## free-standing (010) slab of polar orthorhombic (Pca21) ZrO₂ with 4 cation layers, polar axis ∥ c, double-sided H₂O adsorption at 2 per 27 Å² per face
HSE06 on r²SCAN+rVV10 geometries results
remark: not checked against measurements
ΔE_bulk of the parent phase relative to the m-phase (P21/c): 62.7 meV per cation

## t-Hf₀.₅Zr₀.₅O₂ (112) slab in vacuum (P42/nmc, 6 cation layers), 3.6 x 3.6 x 5.2 Å reference cell for hkl, interleaved Hf and Zr planes, uncovered surfaces
r²SCAN on r²SCAN+rVV10 geometries results
remark: not checked against measurements
ΔE_bulk of the parent phase relative to the m-phase (P21/c): 114.1 meV per cation

## a free-standing (111) film of 5 cation layers cut from polar orthorhombic (Pca21) HfO2, polar axis c, with 3 NH3 taken up on each face per 45 Å² cell
r²SCAN+rVV10 results
remark: not checked against measurements
ΔE_bulk of the parent phase relative to the m-phase (P21/c): 44.8 meV per cation